Simulation summary

| crystal | symmetry | case | theory | remark | result |
|---|---|---|---|---|---|
| trigonal Pd7Au2 | P-31m | - | hybrid DFT (HSE06) | - | density of states within about 0.2 eV of the Fermi level 1.061 states/eV per atom |
| monoclinic Sc4SnSbTe2 | P2/m | on the lattice of Sc4SnAsTe2 | DFT (r2SCAN) | - | density of states within about 0.2 eV of the Fermi level 0.303 states/eV per atom |
| YMn2Sn2 | I4/mmm | - | DFT (PBEsol) | not the ground state | density of states within about 0.2 eV of the Fermi level 0.674 states/eV per atom; spin polarisation near the Fermi level -23.36 %; largest spin moment on one atom 2.452 μB |
| ScAuNiGa | P63mc | - | DFT (PBEsol) | - | density of states within about 0.2 eV of the Fermi level 0.501 states/eV per atom |
| alpha-tantalum hemicarbide | P-3m1 | +3.38% shear strain between [1-100] and [0001] | GW (G₀W₀@PBE) | doubtful: the k-mesh, or the interpolation on it, may be too coarse | density of states within about 0.2 eV of the Fermi level 0.227 states/eV per atom |
| orthorhombic AgSbTe2 (silver antimony telluride) | Amm2 | - | DFT (PBEsol) | - | density of states within about 0.2 eV of the Fermi level 0.437 states/eV per atom; mean Fermi velocity 6.676 10⁵ m/s |
| cubic Ta7Co | Im-3m | - | DFT (PBEsol) | - | density of states within about 0.2 eV of the Fermi level 1.068 states/eV per atom |
| tetragonal IrNiCuAl | P4mm | - | DFT (PBEsol) | - | density of states within about 0.2 eV of the Fermi level 0.687 states/eV per atom; mean Fermi velocity 3.104 10⁵ m/s |
| γ''-NbNi3 | I4/mmm | -1.5% biaxial strain in the (001) plane | vdW-DF-cx | - | density of states within about 0.2 eV of the Fermi level 0.420 states/eV per atom; mean Fermi velocity 4.014 10⁵ m/s |
| NbW3Mo | Fmm2 | +3% uniaxial strain along [010] | DFT (PBEsol) | - | density of states within about 0.2 eV of the Fermi level 0.463 states/eV per atom; uniaxial stress, positive in tension 9.005 GPa |
| Ta3Nb2Ni | Cmmm | on the lattice of Ta3V2Ni | DFT (r2SCAN) | - | density of states within about 0.2 eV of the Fermi level 0.759 states/eV per atom |
| cubic Ti3Sn | Pm-3m | +2.25% shear strain between [110] and [001] | hybrid DFT (HSE06) | - | density of states within about 0.2 eV of the Fermi level 0.841 states/eV per atom; energy relative to the unstrained cell 3.000 meV/atom; shear stress 2.362 GPa |